Relaxed structures from a DFT study of interstitial B at the Σ5 (310)[001] symmetric tilt grain boundary in CsCl-type NiAl; one B atom per 0.52 nm² of boundary, pulled along its normal at 0 K with the lateral lattice held, 112-site bicrystal 5.7 Å across at its narrowest with boundaries 13 Å apart

They can include metastable forms, forms that only their symmetry keeps from distorting, and reference structures, such as a clean host or a free molecule. Many lattices were held, and may come from another functional. Learned potentials proposed many of the starting structures, and made any amorphous part.

A periodic cell (56 Al, 2 B and 56 Ni atoms), relaxed in RPBE with the lattice held, which leaves a compressive stress of 1.6 GPa along z:
114
Lattice="5.8323 0 0 2.9162 9.2217 0 0 0 26.6223" pbc="T T T"
Ni 2.839 0.862 0.001
Ni 5.892 0.859 0.003
Al 4.369 5.501 0.001
Al 7.284 5.57 0.001
B 4.367 8.355 0.002
Ni 2.949 7.401 1.226
Ni 5.787 7.4 1.227
Al 4.367 2.735 1.29
Al 1.451 2.754 1.295
Al 4.367 0.027 1.982
Ni 2.915 4.673 2.009
Ni 5.821 4.673 2.01
Al 1.452 0.06 2.08
Al 4.369 6.45 2.999
Al 7.285 6.453 2.981
Ni 2.918 1.844 3.058
Ni 5.818 1.843 3.057
Al 1.453 3.716 3.911
Al 4.369 3.716 3.914
Ni 2.9 8.307 3.858
Ni 5.837 8.308 3.859
Al 1.453 0.916 4.846
Al 4.369 0.914 4.842
Ni 2.909 5.543 4.827
Ni 5.83 5.543 4.827
Al 4.37 7.391 5.719
Al 7.286 7.389 5.723
Ni 2.911 2.764 5.762
Ni 5.83 2.765 5.763
Ni 2.913 0 6.657
Al 4.37 4.61 6.655
Al 7.288 4.609 6.658
Ni 8.745 9.22 6.657
Al 1.455 1.829 7.596
Al 4.372 1.831 7.591
Ni 2.915 6.455 7.552
Ni 5.828 6.455 7.551
Ni 2.917 3.676 8.487
Ni 5.827 3.677 8.487
Al 4.372 8.304 8.469
Al 7.288 8.305 8.472
Al 4.373 5.504 9.403
Al 7.289 5.503 9.4
Ni 2.925 0.912 9.456
Ni 5.821 0.911 9.455
Al 1.457 2.769 10.315
Al 4.373 2.766 10.333
Ni 2.908 7.375 10.256
Ni 5.839 7.376 10.257
Al 4.373 9.159 11.234
Ni 2.91 4.547 11.305
Ni 5.836 4.547 11.304
Al 7.29 9.192 11.332
Al 4.374 6.465 12.019
Al 7.29 6.485 12.025
Ni 2.876 1.819 12.088
Ni 5.871 1.82 12.088
B 1.459 0.863 13.313
Al 4.374 3.649 13.313
Al 1.457 3.718 13.313
Ni 2.987 8.359 13.313
Ni 5.766 8.358 13.312
Ni 2.876 1.818 14.538
Ni 5.87 1.819 14.538
Al 4.375 6.465 14.607
Al 7.29 6.484 14.601
Ni 2.91 4.546 15.32
Ni 5.836 4.546 15.322
Al 7.29 9.192 15.293
Al 4.374 9.158 15.391
Al 1.457 2.769 16.31
Al 4.373 2.766 16.293
Ni 2.908 7.375 16.369
Ni 5.839 7.376 16.369
Ni 2.925 0.912 17.17
Ni 5.821 0.911 17.17
Al 4.373 5.503 17.223
Al 7.289 5.503 17.226
Ni 2.917 3.676 18.137
Ni 5.828 3.676 18.138
Al 4.372 8.303 18.157
Al 7.289 8.305 18.153
Al 1.456 1.828 19.03
Al 4.372 1.831 19.034
Ni 2.915 6.454 19.074
Ni 5.828 6.455 19.074
Al 4.37 4.61 19.97
Al 7.288 4.609 19.967
Ni 5.829 9.221 19.969
Ni 8.745 9.22 19.968
Ni 2.911 2.764 20.864
Ni 5.83 2.765 20.862
Al 4.37 7.39 20.907
Al 7.286 7.388 20.903
Al 1.454 0.915 21.78
Al 4.37 0.914 21.784
Ni 2.909 5.543 21.799
Ni 5.831 5.543 21.799
Al 1.453 3.715 22.714
Al 4.369 3.716 22.712
Ni 2.901 8.307 22.767
Ni 5.837 8.308 22.767
Ni 2.918 1.843 23.568
Ni 5.818 1.843 23.568
Al 4.369 6.45 23.626
Al 7.285 6.453 23.644
Al 1.452 0.06 24.546
Al 4.368 0.027 24.644
Ni 2.915 4.673 24.616
Ni 5.822 4.672 24.615
Al 4.368 2.734 25.336
Al 1.451 2.754 25.33
Ni 2.95 7.4 25.399
Ni 5.787 7.399 25.399

A periodic cell (56 Al, 2 B and 56 Ni atoms), relaxed in RPBE with the lattice held, which leaves a tensile stress of 4.2 GPa along z:
114
Lattice="5.8323 0 0 2.9162 9.2217 0 0 0 27.421" pbc="T T T"
Ni 2.839 0.757 0.002
Ni 5.888 0.759 0.001
Al 4.367 5.422 0.002
Al 7.283 5.496 0.002
B 4.365 8.291 0.002
Al 1.45 2.673 1.329
Al 4.367 2.655 1.322
Ni 2.953 7.327 1.251
Ni 5.782 7.326 1.251
Ni 2.913 4.61 2.056
Ni 5.822 4.611 2.057
Al 4.367 9.21 2.141
Al 7.283 9.18 2.064
Al 4.368 6.402 3.089
Al 7.284 6.403 3.072
Ni 2.916 1.791 3.151
Ni 5.819 1.79 3.151
Al 1.452 3.676 4.017
Al 4.368 3.676 4.02
Ni 2.902 8.26 3.982
Ni 5.833 8.261 3.983
Al 1.452 0.885 4.989
Al 4.368 0.883 4.989
Ni 2.908 5.51 4.963
Ni 5.83 5.508 4.963
Ni 2.91 2.751 5.912
Ni 5.828 2.75 5.913
Al 4.369 7.366 5.898
Al 7.285 7.365 5.902
Al 4.369 4.609 6.855
Al 7.286 4.609 6.858
Ni 5.825 9.22 6.857
Ni 8.746 9.22 6.857
Al 1.454 1.852 7.816
Al 4.37 1.853 7.811
Ni 2.913 6.467 7.801
Ni 5.827 6.467 7.8
Al 4.37 8.333 8.725
Al 7.287 8.335 8.724
Ni 2.915 3.709 8.751
Ni 5.826 3.71 8.751
Ni 2.921 0.958 9.731
Ni 5.822 0.958 9.731
Al 4.371 5.542 9.696
Al 7.287 5.542 9.694
Al 1.455 2.816 10.625
Al 4.371 2.815 10.641
Ni 2.907 7.427 10.562
Ni 5.836 7.428 10.562
Al 1.456 0.008 11.572
Al 4.372 0.038 11.65
Ni 2.909 4.608 11.658
Ni 5.834 4.608 11.656
Al 4.373 6.545 12.384
Al 7.288 6.563 12.391
Ni 2.87 1.891 12.462
Ni 5.873 1.892 12.462
B 1.458 0.927 13.712
Al 4.373 3.722 13.712
Al 1.456 3.795 13.712
Ni 2.983 8.459 13.711
Ni 5.766 8.459 13.713
Ni 2.87 1.891 14.961
Ni 5.873 1.892 14.962
Al 4.373 6.545 15.04
Al 7.289 6.562 15.033
Al 4.372 0.037 15.774
Ni 2.909 4.607 15.765
Ni 5.834 4.607 15.768
Al 1.455 0.008 15.852
Al 1.455 2.816 16.799
Al 4.371 2.814 16.783
Ni 2.907 7.427 16.862
Ni 5.836 7.428 16.861
Ni 2.921 0.958 17.693
Ni 5.822 0.957 17.693
Al 4.371 5.542 17.728
Al 7.287 5.542 17.73
Ni 2.915 3.708 18.674
Ni 5.826 3.709 18.673
Al 4.37 8.333 18.699
Al 7.287 8.334 18.7
Al 1.454 1.851 19.609
Al 4.37 1.852 19.613
Ni 2.913 6.467 19.623
Ni 5.827 6.467 19.624
Al 4.369 4.608 20.569
Al 7.286 4.608 20.566
Ni 5.825 9.219 20.567
Ni 8.746 9.219 20.567
Ni 5.828 2.75 21.511
Ni 2.91 2.75 21.512
Al 4.369 7.365 21.526
Al 7.285 7.364 21.522
Al 1.452 0.884 22.435
Al 4.368 0.883 22.435
Ni 2.908 5.509 22.461
Ni 5.829 5.508 22.462
Al 1.452 3.675 23.407
Al 4.368 3.676 23.405
Ni 2.902 8.259 23.442
Ni 5.833 8.26 23.441
Ni 2.916 1.791 24.272
Ni 5.819 1.79 24.273
Al 4.367 6.401 24.336
Al 7.284 6.403 24.352
Al 4.367 9.209 25.283
Ni 2.913 4.61 25.37
Ni 5.821 4.61 25.367
Al 7.283 9.18 25.36
Al 1.45 2.673 26.095
Al 4.367 2.655 26.102
Ni 2.953 7.327 26.173
Ni 5.782 7.326 26.173

A periodic cell (56 Al, 2 B and 56 Ni atoms), relaxed in RPBE with the lattice held, which leaves a tensile stress of 8.9 GPa along z:
114
Lattice="5.8323 0 0 2.9162 9.2217 0 0 0 28.2197" pbc="T T T"
Ni 2.837 0.659 -0.001
Ni 5.893 0.657 0
Al 4.367 5.341 -0.001
Al 7.283 5.418 -0.001
B 4.366 8.217 -0.001
Ni 2.959 7.246 1.271
Ni 5.778 7.245 1.27
Al 1.452 2.588 1.363
Al 4.369 2.572 1.354
Ni 2.914 4.545 2.099
Ni 5.824 4.546 2.097
Al 7.284 9.103 2.143
Al 4.369 9.131 2.203
Ni 2.917 1.732 3.243
Ni 5.821 1.73 3.244
Al 4.369 6.351 3.174
Al 7.286 6.352 3.16
Al 1.454 3.632 4.118
Al 4.37 3.632 4.119
Ni 2.906 8.21 4.114
Ni 5.832 8.21 4.113
Al 1.454 0.853 5.131
Al 4.37 0.851 5.134
Ni 2.91 5.475 5.095
Ni 5.83 5.474 5.096
Ni 2.911 2.739 6.059
Ni 5.83 2.738 6.059
Al 4.37 7.341 6.078
Al 7.287 7.341 6.082
Al 4.371 4.607 7.053
Al 7.287 4.607 7.055
Ni 2.915 9.218 7.054
Ni 5.826 9.218 7.054
Al 1.455 1.873 8.03
Al 4.371 1.874 8.026
Ni 2.914 6.476 8.049
Ni 5.829 6.476 8.048
Ni 2.916 3.739 9.012
Ni 5.827 3.741 9.014
Al 4.371 8.362 8.976
Al 7.288 8.364 8.974
Ni 2.919 1.004 9.995
Ni 5.826 1.004 9.995
Al 4.371 5.583 9.99
Al 7.288 5.582 9.989
Al 1.456 2.864 10.935
Al 4.372 2.862 10.948
Ni 2.908 7.483 10.866
Ni 5.836 7.483 10.864
Al 1.457 0.084 11.905
Al 4.373 0.111 11.964
Ni 2.911 4.67 12.012
Ni 5.834 4.67 12.008
Al 4.374 6.626 12.746
Ni 2.866 1.968 12.837
Ni 5.879 1.97 12.837
Al 7.289 6.643 12.754
B 1.458 0.997 14.109
Al 4.373 3.797 14.109
Al 1.457 3.874 14.109
Ni 2.987 8.556 14.103
Ni 5.764 8.557 14.114
Ni 2.865 1.969 15.38
Ni 5.879 1.97 15.381
Al 4.372 6.626 15.472
Al 7.289 6.643 15.463
Ni 2.91 4.669 16.205
Ni 5.833 4.671 16.211
Al 1.455 0.084 16.312
Al 4.372 0.112 16.253
Al 1.455 2.864 17.284
Al 4.371 2.862 17.269
Ni 2.907 7.483 17.355
Ni 5.835 7.484 17.351
Ni 2.918 1.004 18.224
Ni 5.824 1.004 18.223
Al 4.37 5.583 18.227
Al 7.287 5.583 18.229
Ni 2.915 3.739 19.206
Ni 5.826 3.741 19.204
Al 4.371 8.362 19.241
Al 7.286 8.363 19.245
Al 1.454 1.874 20.188
Al 4.37 1.873 20.192
Ni 2.913 6.477 20.169
Ni 5.828 6.476 20.169
Al 4.369 4.607 21.165
Al 7.286 4.607 21.163
Ni 2.915 9.218 21.164
Ni 5.824 9.218 21.164
Al 4.369 7.341 22.14
Al 7.285 7.341 22.136
Ni 2.911 2.739 22.159
Ni 5.828 2.738 22.159
Al 1.453 0.853 23.087
Al 4.369 0.851 23.083
Ni 2.909 5.475 23.122
Ni 5.83 5.473 23.124
Al 1.453 3.632 24.1
Al 4.368 3.632 24.099
Ni 2.905 8.21 24.105
Ni 5.832 8.21 24.104
Ni 2.916 1.731 24.975
Ni 5.82 1.731 24.975
Al 4.368 6.351 25.044
Al 7.285 6.352 25.059
Al 4.368 9.131 26.015
Ni 2.913 4.546 26.123
Ni 5.823 4.545 26.117
Al 7.284 9.103 26.074
Al 1.451 2.588 26.856
Al 4.367 2.572 26.864
Ni 2.959 7.246 26.947
Ni 5.777 7.245 26.946

A periodic cell (56 Al, 2 B and 56 Ni atoms), relaxed in RPBE with the lattice held, which leaves a tensile stress of 12.8 GPa along z:
114
Lattice="5.8323 0 0 2.9162 9.2217 0 0 0 29.0183" pbc="T T T"
Ni 2.963 7.181 1.29
Ni 5.773 7.18 1.291
Al 1.451 2.517 1.396
Al 4.367 2.501 1.387
Ni 2.913 4.489 2.134
Ni 5.824 4.488 2.14
Al 7.284 9.037 2.224
Al 4.368 9.065 2.264
Al 7.285 6.308 3.243
Ni 2.915 1.678 3.337
Ni 5.821 1.678 3.335
Al 4.368 6.306 3.254
Al 1.453 3.594 4.217
Al 4.369 3.594 4.218
Ni 2.908 8.165 4.245
Ni 5.828 8.165 4.245
Ni 2.908 5.449 5.227
Ni 5.829 5.448 5.225
Al 1.452 0.828 5.275
Al 4.369 0.826 5.278
Ni 2.911 2.734 6.208
Ni 5.826 2.734 6.208
Al 4.369 7.323 6.257
Al 7.285 7.324 6.261
Al 4.369 4.609 7.249
Ni 8.746 9.22 7.249
Al 7.285 4.609 7.25
Ni 5.823 9.22 7.25
Al 1.453 1.895 8.242
Al 4.369 1.894 8.239
Ni 2.911 6.484 8.292
Ni 5.827 6.484 8.29
Al 4.369 8.39 9.224
Al 7.285 8.392 9.221
Ni 2.913 3.769 9.272
Ni 5.825 3.77 9.274
Ni 2.914 1.052 10.255
Ni 5.825 1.052 10.255
Al 4.369 5.624 10.283
Al 7.285 5.624 10.282
Al 1.453 2.912 11.246
Ni 2.906 7.54 11.163
Ni 5.833 7.54 11.164
Al 4.369 2.91 11.256
Al 1.453 0.154 12.236
Al 4.37 0.182 12.276
Ni 2.909 4.729 12.364
Ni 5.829 4.73 12.361
Al 4.37 6.701 13.103
Al 7.287 6.718 13.112
Ni 2.858 2.038 13.209
Ni 5.881 2.038 13.209
B 1.455 1.068 14.504
Al 1.455 3.939 14.504
Al 4.371 3.865 14.504
Ni 2.994 8.637 14.508
Ni 5.751 8.636 14.501
Ni 2.859 2.037 15.799
Ni 5.881 2.038 15.8
Al 4.372 6.701 15.906
Al 7.288 6.718 15.897
Ni 2.91 4.729 16.644
Ni 5.831 4.73 16.65
Al 4.371 0.182 16.733
Al 1.455 0.154 16.773
Al 1.454 2.913 17.762
Al 4.369 2.91 17.752
Ni 2.907 7.54 17.845
Ni 5.833 7.54 17.845
Al 4.369 5.624 18.727
Al 7.286 5.624 18.727
Ni 2.914 1.052 18.754
Ni 5.827 1.053 18.753
Ni 2.914 3.769 19.737
Ni 5.826 3.77 19.733
Al 4.37 8.39 19.784
Al 7.286 8.392 19.787
Ni 2.912 6.485 20.716
Ni 5.828 6.485 20.718
Al 1.453 1.895 20.766
Al 4.37 1.895 20.769
Al 4.369 4.609 21.759
Al 7.286 4.61 21.758
Ni 5.825 9.22 21.758
Ni 8.747 9.221 21.758
Al 7.285 7.324 22.748
Ni 2.911 2.735 22.799
Ni 5.827 2.735 22.802
Al 4.369 7.324 22.751
Al 1.453 0.829 23.732
Al 4.369 0.827 23.73
Ni 2.909 5.449 23.783
Ni 5.83 5.449 23.781
Al 1.453 3.595 24.791
Al 4.369 3.595 24.79
Ni 2.909 8.166 24.763
Ni 5.828 8.166 24.763
Ni 2.915 1.679 25.673
Ni 5.822 1.678 25.671
Al 4.369 6.306 25.755
Al 7.285 6.308 25.765
Al 4.368 9.065 26.744
Al 7.285 9.037 26.785
Ni 2.913 4.489 26.869
Ni 5.824 4.49 26.873
Al 1.451 2.517 27.612
Al 4.368 2.501 27.621
Ni 2.964 7.181 27.718
Ni 5.773 7.181 27.718
Ni 2.829 0.582 29.013
Ni 5.903 0.582 29.014
Al 4.367 5.279 29.013
Al 7.283 5.353 29.013
B 4.367 8.15 29.013

A periodic cell (56 Al, 2 B and 56 Ni atoms), relaxed in RPBE with the lattice held, which leaves a tensile stress of 15.8 GPa along z:
114
Lattice="5.8323 0 0 2.9162 9.2217 0 0 0 29.817" pbc="T T T"
Ni 2.968 7.126 1.313
Ni 5.768 7.127 1.313
Al 4.367 2.436 1.426
Al 1.45 2.453 1.435
Ni 2.912 4.437 2.176
Ni 5.823 4.439 2.172
Al 4.367 9.005 2.329
Al 7.284 8.975 2.31
Al 4.368 6.263 3.333
Al 7.284 6.264 3.327
Ni 2.912 1.626 3.431
Ni 5.822 1.625 3.434
Al 1.452 3.559 4.32
Al 4.367 3.558 4.321
Ni 2.91 8.123 4.383
Ni 5.824 8.123 4.383
Al 1.451 0.806 5.423
Al 4.368 0.804 5.423
Ni 2.908 5.426 5.361
Ni 5.828 5.426 5.361
Ni 2.91 2.731 6.365
Ni 5.825 2.73 6.364
Al 4.368 7.307 6.439
Al 7.284 7.308 6.441
Al 4.368 4.609 7.445
Al 7.285 4.608 7.447
Ni 5.824 9.219 7.444
Ni 8.744 9.22 7.447
Al 1.452 1.909 8.453
Al 4.368 1.909 8.451
Ni 2.911 6.487 8.527
Ni 5.827 6.485 8.53
Ni 2.912 3.79 9.531
Ni 5.825 3.792 9.532
Al 4.369 8.412 9.468
Al 7.284 8.413 9.468
Ni 2.91 1.096 10.512
Ni 5.828 1.095 10.508
Al 4.368 5.659 10.572
Al 7.285 5.659 10.572
Ni 2.907 7.593 11.459
Ni 5.83 7.593 11.456
Al 1.452 2.956 11.56
Al 4.369 2.954 11.566
Al 1.453 0.213 12.563
Al 4.369 0.243 12.581
Ni 2.908 4.779 12.72
Ni 5.829 4.779 12.72
Al 4.369 6.765 13.456
Al 7.284 6.782 13.464
Ni 2.851 2.09 13.579
Ni 5.885 2.09 13.58
B 1.454 1.129 14.9
Al 4.369 3.916 14.9
Al 1.453 3.987 14.9
Ni 3.004 8.697 14.897
Ni 5.737 8.695 14.906
Ni 2.851 2.09 16.22
Ni 5.884 2.092 16.221
Al 4.369 6.766 16.345
Al 7.285 6.782 16.336
Ni 2.908 4.78 17.079
Ni 5.829 4.779 17.081
Al 1.452 0.213 17.237
Al 4.369 0.243 17.218
Al 1.452 2.955 18.24
Al 4.368 2.955 18.234
Ni 2.907 7.594 18.344
Ni 5.83 7.594 18.342
Al 4.368 5.66 19.229
Al 7.284 5.66 19.228
Ni 2.909 1.097 19.29
Ni 5.827 1.095 19.292
Ni 2.912 3.792 20.268
Ni 5.824 3.792 20.269
Al 4.368 8.413 20.333
Al 7.283 8.414 20.333
Al 1.451 1.911 21.347
Al 4.367 1.91 21.349
Ni 2.909 6.488 21.273
Ni 5.827 6.487 21.273
Ni 2.908 0 22.356
Ni 5.827 0 22.354
Al 4.367 4.611 22.355
Al 7.284 4.61 22.354
Ni 2.909 2.733 23.436
Ni 5.824 2.733 23.439
Al 4.367 7.309 23.362
Al 7.284 7.31 23.36
Al 1.45 0.808 24.378
Al 4.367 0.806 24.377
Ni 2.907 5.429 24.442
Ni 5.827 5.428 24.438
Ni 2.908 8.125 25.42
Ni 5.824 8.125 25.418
Al 1.45 3.561 25.481
Al 4.366 3.56 25.48
Ni 2.911 1.627 26.368
Ni 5.821 1.627 26.367
Al 4.367 6.264 26.468
Al 7.282 6.265 26.474
Al 4.366 9.007 27.472
Al 7.282 8.977 27.492
Ni 2.91 4.441 27.629
Ni 5.823 4.441 27.629
Al 4.366 2.438 28.373
Al 1.449 2.454 28.365
Ni 2.968 7.129 28.489
Ni 5.766 7.128 28.488
Ni 2.814 0.521 29.805
Ni 5.915 0.523 29.813
Al 4.366 5.232 29.81
Al 7.282 5.302 29.81
B 4.365 8.088 29.81

A periodic cell (56 Al, 2 B and 56 Ni atoms), relaxed in RPBE with the lattice held, which leaves a tensile stress of 18.0 GPa along z:
114
Lattice="5.8323 0 0 2.9162 9.2217 0 0 0 30.6157" pbc="T T T"
Ni 2.976 7.088 1.335
Ni 5.762 7.085 1.335
Al 1.453 2.392 1.481
Al 4.367 2.375 1.475
Ni 2.912 4.396 2.19
Ni 5.825 4.394 2.209
Al 4.369 8.949 2.405
Al 7.284 8.916 2.413
Al 4.368 6.223 3.41
Al 7.284 6.219 3.411
Ni 2.911 1.569 3.538
Ni 5.826 1.571 3.533
Al 1.452 3.524 4.429
Al 4.368 3.523 4.427
Ni 2.912 8.078 4.536
Ni 5.824 8.078 4.549
Ni 2.91 5.408 5.5
Ni 5.827 5.406 5.497
Al 1.451 0.789 5.578
Al 4.369 0.787 5.574
Ni 2.912 2.734 6.53
Ni 5.824 2.735 6.531
Al 4.368 7.296 6.63
Al 7.285 7.296 6.629
Al 4.368 4.611 7.646
Al 7.284 4.609 7.645
Ni 5.826 9.219 7.639
Ni 5.827 0 7.65
Al 1.453 1.923 8.662
Al 4.367 1.923 8.662
Ni 2.908 6.485 8.759
Ni 5.829 6.485 8.765
Al 4.368 8.431 9.712
Al 7.283 8.433 9.717
Ni 2.911 3.811 9.791
Ni 5.826 3.811 9.79
Ni 5.829 1.14 10.741
Ni 2.909 1.142 10.758
Al 4.368 5.694 10.862
Al 7.284 5.695 10.865
Ni 2.909 7.648 11.756
Ni 5.826 7.648 11.753
Al 1.45 2.996 11.88
Al 4.368 3 11.878
Al 1.451 0.269 12.886
Al 4.368 0.303 12.878
Ni 2.907 4.823 13.094
Ni 5.826 4.821 13.096
Al 4.367 6.826 13.809
Al 7.282 6.843 13.814
Ni 2.844 2.132 13.952
Ni 5.889 2.134 13.956
B 1.451 1.182 15.299
Al 1.451 4.024 15.3
Al 4.367 3.955 15.299
Ni 3.015 8.744 15.298
Ni 5.716 8.739 15.302
Ni 2.843 2.133 16.642
Ni 5.889 2.134 16.645
Al 4.366 6.826 16.79
Al 7.283 6.844 16.783
Ni 2.906 4.823 17.501
Ni 5.826 4.825 17.513
Al 1.45 0.27 17.711
Al 4.367 0.303 17.719
Al 1.451 2.996 18.718
Al 4.366 3 18.719
Ni 2.907 7.648 18.845
Ni 5.825 7.649 18.841
Al 4.367 5.695 19.736
Al 7.283 5.696 19.734
Ni 2.907 1.14 19.845
Ni 5.828 1.14 19.852
Ni 2.909 3.81 20.81
Ni 5.824 3.812 20.803
Al 4.367 8.431 20.885
Al 7.281 8.432 20.881
Ni 2.907 6.486 21.834
Ni 5.827 6.484 21.84
Al 1.45 1.924 21.936
Al 4.366 1.923 21.936
Ni 5.824 0 22.948
Al 4.366 4.61 22.952
Al 7.284 4.609 22.953
Ni 5.824 9.221 22.954
Al 4.365 7.297 23.968
Al 7.284 7.297 23.969
Ni 2.91 2.735 24.065
Ni 5.823 2.734 24.074
Al 1.451 0.789 25.019
Al 4.367 0.787 25.023
Ni 2.908 5.408 25.105
Ni 5.826 5.411 25.089
Ni 2.91 8.078 26.061
Ni 5.822 8.08 26.054
Al 1.45 3.526 26.169
Al 4.367 3.525 26.171
Ni 2.91 1.574 27.063
Ni 5.825 1.571 27.057
Al 4.369 6.224 27.187
Al 7.281 6.22 27.186
Al 7.283 8.918 28.186
Al 4.367 8.951 28.193
Ni 2.911 4.396 28.391
Ni 5.824 4.402 28.417
Al 1.45 2.394 29.115
Al 4.369 2.377 29.121
Ni 2.975 7.087 29.261
Ni 5.763 7.088 29.262
Ni 2.803 0.477 30.599
Ni 5.936 0.482 30.611
Al 4.367 5.196 30.608
Al 7.284 5.265 30.61
B 4.367 8.038 30.606

A periodic cell (56 Al, 2 B and 56 Ni atoms), relaxed in RPBE with the lattice held, which leaves a tensile stress of 19.4 GPa along z:
114
Lattice="5.8323 0 0 2.9162 9.2217 0 0 0 31.4144" pbc="T T T"
Ni 5.957 0.456 -0.002
Ni 2.987 7.064 1.355
Ni 5.757 7.063 1.356
Al 1.456 2.342 1.533
Al 4.372 2.324 1.529
Ni 2.915 4.374 2.184
Ni 5.829 4.372 2.202
Al 4.372 8.902 2.493
Al 7.289 8.862 2.53
Al 4.371 6.184 3.485
Al 7.289 6.171 3.498
Ni 2.912 1.521 3.64
Ni 5.831 1.521 3.64
Al 4.371 3.488 4.548
Al 1.455 3.487 4.556
Ni 2.915 8.03 4.709
Ni 5.827 8.031 4.715
Ni 2.915 5.385 5.644
Ni 5.829 5.383 5.63
Al 1.455 0.77 5.731
Al 4.372 0.768 5.723
Ni 2.916 2.728 6.715
Ni 5.827 2.73 6.717
Al 4.372 7.285 6.817
Al 7.288 7.285 6.814
Ni 2.915 0 7.838
Ni 5.828 0.001 7.847
Al 4.372 4.611 7.846
Al 7.287 4.609 7.843
Al 1.456 1.935 8.87
Al 4.37 1.935 8.874
Ni 2.911 6.49 8.964
Ni 5.833 6.493 8.978
Ni 5.831 3.835 10.047
Al 4.371 8.451 9.953
Al 7.288 8.453 9.96
Ni 2.912 3.834 10.051
Ni 2.912 1.189 10.984
Ni 5.832 1.186 10.973
Al 4.372 5.733 11.129
Al 7.289 5.733 11.137
Ni 2.915 7.698 12.046
Ni 5.829 7.702 12.036
Al 1.453 3.037 12.2
Al 4.373 3.048 12.188
Al 1.457 0.319 13.194
Al 4.373 0.357 13.162
Ni 5.83 4.843 13.506
Ni 2.912 4.853 13.477
Al 4.373 6.879 14.149
Al 7.285 6.896 14.153
Ni 2.84 2.163 14.326
Ni 5.901 2.159 14.331
B 1.456 1.219 15.695
Al 4.372 3.977 15.698
Al 1.455 4.051 15.697
Ni 3.038 8.773 15.661
Ni 5.703 8.769 15.706
Ni 2.839 2.16 17.061
Ni 5.902 2.16 17.065
Al 4.37 6.881 17.239
Al 7.287 6.901 17.235
Ni 2.911 4.85 17.896
Ni 5.83 4.852 17.91
Al 1.455 0.321 18.198
Al 4.369 0.361 18.239
Al 1.456 3.038 19.192
Al 4.369 3.051 19.205
Ni 2.914 7.701 19.345
Ni 5.827 7.7 19.347
Al 4.371 5.734 20.262
Al 7.288 5.734 20.253
Ni 2.911 1.191 20.423
Ni 5.832 1.191 20.415
Ni 2.911 3.837 21.347
Ni 5.831 3.838 21.342
Al 4.37 8.452 21.436
Al 7.287 8.454 21.429
Ni 2.911 6.494 22.422
Ni 5.832 6.492 22.421
Al 1.453 1.936 22.525
Al 4.372 1.937 22.521
Ni 2.914 0 23.545
Al 4.371 4.613 23.548
Al 7.287 4.611 23.551
Ni 8.744 9.22 23.551
Al 4.372 7.286 24.576
Al 7.287 7.286 24.58
Ni 2.915 2.73 24.678
Ni 5.826 2.73 24.679
Al 1.456 0.77 25.66
Al 4.37 0.768 25.667
Ni 2.913 5.387 25.754
Ni 5.828 5.386 25.756
Ni 2.914 8.033 26.682
Ni 5.825 8.033 26.686
Al 1.454 3.488 26.836
Al 4.37 3.489 26.844
Ni 2.911 1.522 27.748
Ni 5.829 1.521 27.747
Al 4.37 6.184 27.907
Al 7.287 6.173 27.894
Al 4.369 8.903 28.9
Al 7.286 8.865 28.866
Ni 2.914 4.374 29.197
Ni 5.829 4.376 29.204
Al 1.454 2.343 29.856
Al 4.372 2.326 29.86
Ni 2.986 7.062 30.036
Ni 5.756 7.064 30.035
Ni 2.788 0.449 31.38
Al 4.371 5.173 31.404
Al 7.287 5.247 31.404
B 4.371 8.005 31.402
